{"formula": "antiperovskite tetramanganese nitride", "sg": "Pm-3m", "xc": "PBEsol+SOC", "magnetic moment per atom [Bohr magnetons per atom]": 2.3, "expt.": "saturation moment per atom 0.24 μB (0 K, magnetization)"}
{"formula": "NiAu", "sg": "R-3m", "xc": "PBEsol", "magnetic moment per atom [Bohr magnetons per atom]": 0.2}
{"formula": "MnAu", "sg": "P4/mmm", "xc": "LDA+SOC", "magnetic moment per atom [Bohr magnetons per atom]": 0.0}
{"formula": "YBaCuFeO5", "sg": "P4mm", "xc": "r2SCAN", "remark": "not the ground state", "magnetic moment per atom [Bohr magnetons per atom]": 0.5}
{"formula": "Co2GeS4", "sg": "I-42m", "xc": "HSE06", "remark": "doubtful: it relaxed to a cell whose proportions differ from the given one's by over 8%", "magnetic moment per atom [Bohr magnetons per atom]": 0.0}
{"formula": "B2 MnPd", "sg": "Pm-3m", "case": "+2.4% biaxial strain in the (001) plane, other dimensions held", "xc": "PBEsol", "remark": "not the ground state", "magnetic moment per atom [Bohr magnetons per atom]": 2.2}
{"formula": "Fe2Zn2Ge", "sg": "P-3m1", "xc": "AM05", "magnetic moment per atom [Bohr magnetons per atom]": 0.8}
{"formula": "Gd3RhZn2", "sg": "P4/mmm", "xc": "LDA", "magnetic moment per atom [Bohr magnetons per atom]": 3.7}
{"formula": "Fe3Cu", "sg": "I4/mmm", "xc": "HSE06", "magnetic moment per atom [Bohr magnetons per atom]": 2.3}
{"formula": "Sb2CrO2Te3", "sg": "I4/mmm", "xc": "BEEF-vdW", "magnetic moment per atom [Bohr magnetons per atom]": 0.3}
{"formula": "PtFe2Pd", "sg": "P4/mmm", "xc": "r2SCAN", "magnetic moment per atom [Bohr magnetons per atom]": 1.8}
{"formula": "MnGe4SSe4", "sg": "R3m", "xc": "WC", "remark": "not the ground state", "magnetic moment per atom [Bohr magnetons per atom]": 0.5}
{"formula": "Mn2Co3Al", "sg": "Cmmm", "case": "+2.25% biaxial strain in the (100) plane", "xc": "rev-vdW-DF2", "magnetic moment per atom [Bohr magnetons per atom]": 1.3}
{"formula": "MnFe2In3", "sg": "Cmmm", "xc": "HSE06", "magnetic moment per atom [Bohr magnetons per atom]": 0.0}
{"formula": "CoPdAgIn", "sg": "Pmmm", "xc": "LDA", "remark": "doubtful: it relaxed to a cell whose proportions differ from the given one's by over 8%", "magnetic moment per atom [Bohr magnetons per atom]": 0.2}
{"formula": "VPt", "sg": "Pm-3m", "case": "on the lattice of VRu", "xc": "PBEsol", "magnetic moment per atom [Bohr magnetons per atom]": 0.6}